First-principles data

rev-vdW-DF2//r²SCAN+rVV10 run on amorphous SiO2 with 4.1 OH/nm², reaction SiMe(NMe2)3 → SiC7H21N3(H)* (in which the surface's O-H bond parts, with what it took from the surface in brackets; SiMe(NMe2)3 = tris(dimethylamino)(methyl)silane), A = 1.45 nm² per cell (remark: r2SCAN+rVV10 missed its lab check on barriers; one patch of a glass that a learned potential made; the adsorbed and transition states count from slightly different forms of the surface; the reference surface relaxed to a lower form; the slab has a lower form) finished: activation energy E_a referenced to the adsorbed state = 0.25 eV
HSE06-D3(BJ)//r²SCAN+rVV10 run on otherwise H-covered Si(110), reaction GeH3SiH3(g) → GeH2SiH3* + H* (dissociative adsorption) at two bonded surface atoms (bare Si and bare Si), 1.25 nm² cell (remark: r2SCAN+rVV10 missed its lab check on barriers) finished: forward barrier from the adsorbed state = 0.36 eV, transition-state energy relative to the separated reactants = -0.33 eV, E_a,rev = 2.38 eV, overall kinetic barrier (largest E_later − E_earlier over all pairs of states) = 0.36 eV
rev-vdW-DF2//r²SCAN+rVV10 run on otherwise H-covered Si(001)-2×1, with its top three layers of Ge, reaction Cl* + H* → HCl(g) (recombinative desorption) at the two atoms of one dimer (Ge-Cl and Ge-H), 2.36 nm² cell (remark: r2SCAN+rVV10 missed its lab check on barriers) finished: activation barrier = 1.51 eV, activation energy of the reverse reaction starting from the adsorbed products = 0.07 eV, overall energy barrier including desorption (largest rise from any state to a later one) = 1.70 eV
ωB97M-V//r²SCAN+rVV10 run on a-Si3N4 slab terminated by NH2 (4.3 nm⁻²) and NH (4.3 nm⁻²), reaction N-H* + Ru(C6H6)(chd) → N-Ru(chd)(C6H6·H)* (Ru(C6H6)(chd) = (benzene)(1,3-cyclohexadiene)ruthenium), A = 1.16 nm² per cell (remark: r2SCAN+rVV10 missed its lab check on barriers; a lower path may exist; its edge-sharing tetrahedra may be unusually reactive; one patch of a glass that a learned potential made; the slab has a lower form) finished: activation energy E_a referenced to the adsorbed state = 2.30 eV, transition-state energy relative to the separated reactants = 1.25 eV